First-principles data

Formula & Symmetry & Functional & Remark & Result \\
\hline
Li2NiNCl & P4/mmm & r2SCAN & - & formation enthalpy -0.79 eV atom⁻¹ \\
La3LuSb2 & P-4m2 & r2SCAN & the magnetic order is undecided & maximum local magnetic moment 0.14 Bohr magnetons; μ_0M_s 0.01 T; magnitude of the spin polarisation of the Fermi-level density of states 5 %; energy by which FM order is favored over the best competing order 3 meV per magnetic atom \\
GaFe6As & P-6m2, No. 187 & phonons alone in PBEsol, with the spins held in order, at 300 K & - & phonon-limited electrical resistivity at 300 K 29.42 uOhm cm; electronic mean free path ℓ (300 K, phonon scattering only) 5.8 nm \\
Pt2H & Cm & r2SCAN+rVV10 & - & formation enthalpy 0.06 eV atom⁻¹ \\
CsCl-type Mg0.5Hg0.5 & - & r2SCAN & - & crystal density 9.09 g/cm^3; energy relative to competing phases -28 meV atom⁻¹; cohesive energy 1.31 eV atom⁻¹; electronic density of states at the Fermi level N(EF) 0.31 per eV per atom \\
Nb3GaB4 & Pmmm & r2SCAN & - & magnetization M 0.00 μB per atom \\
Li2RhAl & F-43m & r2SCAN & - & crystal density 4.51 g/cm^3; energy relative to competing phases 99 meV atom⁻¹; cohesive energy 3.53 eV atom⁻¹; electronic density of states at the Fermi level N(EF) 0.31 per eV per atom \\
BiLu2SbS6 & R3, No. 146 & r2SCAN+D4 & - & atomic volume 25.1 Å³ per atom \\
D022 Ga3Ta & - & PBEsol & - & crystal density 10.52 g/cm^3; electronic density of states at the Fermi level N(EF) 0.20 per eV per atom \\
YCa2As2 & R-3m, No. 166 & r2SCAN & - & atomic volume 32.1 Å³ per atom \\
AgAsSe & R-3m, No. 166 & r2SCAN+rVV10 & - & crystal density 5.97 g/cm^3; energy relative to competing phases 94 meV atom⁻¹; cohesive energy 2.99 eV atom⁻¹; electronic density of states at the Fermi level N(EF) 0.02 per eV per atom \\
AlY3S6 & R3, No. 146 & r2SCAN & - & shear modulus G 31.1 GPa; Young's modulus (Y) 82.5 GPa \\